Cs2AgVS4 (Fddd) by DFT-r2SCAN => electronic permittivity by r2SCAN 3.97
Ag2HgSiSeS3 (Cm) by DFT-r2SCAN => electronic permittivity by r2SCAN 7.25
AgBi5Nb4O18 (Cm) by DFT-r2SCAN => electronic permittivity by r2SCAN 5.84
Pb6(BAs4O16)(AsO4) (P-4) by DFT-r2SCAN => electronic permittivity by r2SCAN 3.80
Cu2BeSiTe4 (I-4) by DFT-r2SCAN => electronic permittivity by r2SCAN 10.47
wurtzite-kesterite Ag2ZnSiS4 by DFT-r2SCAN => electronic permittivity by r2SCAN 5.80
SrGa2Se4 (Cccm) by DFT-r2SCAN => electronic permittivity by r2SCAN 5.81
Ag2BeGeS4 (I-4) by DFT-r2SCAN => electronic permittivity by r2SCAN 6.49
C2SO4F4 (P2_1/c) by DFT-r2SCAN => electronic permittivity by r2SCAN 2.06
Ti2SnO6 (P4_2/mnm) by DFT-r2SCAN => electronic permittivity by r2SCAN 5.84
Ta3SI3Br4 (P3m1) by DFT-r2SCAN => electronic permittivity by r2SCAN 6.91
K4Bi2O5 (P-1) by DFT-r2SCAN => electronic permittivity by r2SCAN 3.32
spinel Lu2MgSe4 by DFT-r2SCAN => electronic permittivity by r2SCAN 5.66
AgMg2GaS4 (I-42m) by DFT-r2SCAN => electronic permittivity by r2SCAN 4.78
Na2Sn4O9 (P-3c1) by DFT-r2SCAN => electronic permittivity by r2SCAN 3.83
CaAl2O4 (P21/m) by DFT-r2SCAN => electronic permittivity by r2SCAN 3.08